When the reaction B-C + HBr → B-Br + H-C of one molecule with one B-C bond in amorphous SiBCN with 8% H (modelled as Si28B24N54C8H10) (at one 1.65 Å bond picked as typical, with the attacked B bonded to 2 N and 1 C, and the leaving C to 3 B and 1 Si at angles of 103°, 113° and 117° to the bond) is calculated with r2SCAN+rVV10 (remark: this method missed its lab check on reaction energies; the glass is a bond-switching model; this glass's gap and easiest reactions may be those of defects; the molecule splits at another bond first), the ΔG$_{r}$ (T = 25 °C, p$_{i}$ = 1 bar for every gas) is -0.26 eV, the ΔG$_{r}$ (T = 400 °C, p$_{i}$ = 1 bar for every gas) is 0.33 eV and the ΔG$_{r}$ (T = 900 °C, p$_{i}$ = 1 bar for every gas) is 1.10 eV.
We ran r2SCAN+rVV10 on the reaction Si-C + HBr → Si-Br + H-C of one molecule with one Si-C bond in amorphous SiOCN with 11% H (modelled as Si40O40N18C10H14) (at one 1.98 Å bond picked for a low transition state and for a low product, with the attacked Si bonded to 2 O, 1 N and 1 C, and the leaving C to 2 H and 2 Si at angles of 97°, 109° and 140° to the bond) (remark: this method missed its lab check on reaction energies; the glass is a bond-switching model) and found that its ΔG$_{r}$ (T = 25 °C, p$_{i}$ = 1 bar for every gas) is -2.08 eV, its ΔG$_{r}$ (T = 400 °C, p$_{i}$ = 1 bar for every gas) is -1.53 eV and its ΔG$_{r}$ (T = 900 °C, p$_{i}$ = 1 bar for every gas) is -0.81 eV.
We ran r2SCAN+rVV10 on the reaction Ge-O + NH3 → Ge-NH2 + H-O of one molecule with one Ge-O bond in amorphous-phase GeO$_{2}$ (for one 1.75 Å Ge–O bond chosen for its low-energy transition state, attacked Ge coordinated by 4 O, leaving O by 2 Ge, Ge–O–Ge angle 160°) (remark: this method missed its lab check on reaction energies; a learned potential made the glass; the product is barely a minimum) and found that its ΔG$_{r}$ (T = 25 °C, p$_{i}$ = 1 bar for every gas) is 0.27 eV, its ΔG$_{r}$ (T = 400 °C, p$_{i}$ = 1 bar for every gas) is 0.90 eV and its ΔG$_{r}$ (T = 900 °C, p$_{i}$ = 1 bar for every gas) is 1.71 eV.
We ran r2SCAN+rVV10 on the reaction Si-O + HCl → Si-Cl + H-O of one molecule with one Si-O bond in amorphous-phase HfSiO$_{4}$ (one scissile bond (1.61 Å, chosen for a low TS), attacked Si center bound to 4 O, leaving-group O to 1 Si and 1 Hf at 109° to the scissile bond) (remark: this method missed its lab check on reaction energies; a learned potential made the glass; other bonds change too; the search is unsure in glasses with a metal; the molecule splits at another bond first; the attacked bond doesn't fully break) and found that its ΔG$_{r}$ (T = 25 °C, p$_{i}$ = 1 bar for every gas) is 0.57 eV, its ΔG$_{r}$ (T = 400 °C, p$_{i}$ = 1 bar for every gas) is 1.16 eV and its ΔG$_{r}$ (T = 900 °C, p$_{i}$ = 1 bar for every gas) is 1.91 eV.
When the reaction Si-CH3 + HBr → Si-Br + CH4 of one molecule with one Si-CH3 bond in porous organosilicate glass (SiCOH) with two methyl groups to three Si (modelled as Si27C18O45H54) (at one 1.84 Å bond picked for a low product, with the attacked Si bonded to 3 O and 1 C, and the leaving C to 3 H and 1 Si at angles of 110°, 111° and 111° to the bond) is calculated with r2SCAN+rVV10 (remark: this method missed its lab check on reaction energies; the glass is a bond-switching model), the ΔG$_{r}$ (byproduct removed to the gas phase, T = 25 °C, p$_{i}$ = 1 bar for every gas) is -0.94 eV, the ΔG$_{r}$ (byproduct removed to the gas phase, T = 400 °C, p$_{i}$ = 1 bar for every gas) is -0.90 eV and the ΔG$_{r}$ (byproduct removed to the gas phase, T = 900 °C, p$_{i}$ = 1 bar for every gas) is -0.81 eV.
When the reaction Ge-Ge + HCl → Ge-Cl + H-Ge of one molecule with one Ge-Ge bond in amorphous GeSe (at one 2.6 Å bond picked for a low transition state, with the attacked Ge bonded to 3 Se and 1 Ge, and the leaving Ge to 2 Se and 1 Ge at angles of 92° and 93° to the bond) is calculated with r2SCAN+rVV10 (remark: this method missed its lab check on reaction energies; a learned potential made the glass; the attacked bond doesn't fully break), the ΔG$_{r}$ (T = 25 °C, p$_{i}$ = 1 bar for every gas) is 0.78 eV, the ΔG$_{r}$ (T = 400 °C, p$_{i}$ = 1 bar for every gas) is 1.37 eV and the ΔG$_{r}$ (T = 900 °C, p$_{i}$ = 1 bar for every gas) is 2.11 eV.